Simulation summary

| crystal | symmetry | case | theory | remark | surface energy per unit area [J/m²] |
|---|---|---|---|---|---|
| cubic antiperovskite Ca3PN(211) surface | - | - | r²SCAN+rVV10 | - | 1.21 |
| stannite SnBeCu2S4(001) surface | - | - | r2SCAN meta-GGA | may be polar | 1.29 |
| Rh6FeB3(001) surface | Cm | - | r2SCAN meta-GGA | - | 2.18 |
| SrCaGe | Pnma | (001) surface | r2SCAN meta-GGA | - | 0.69 |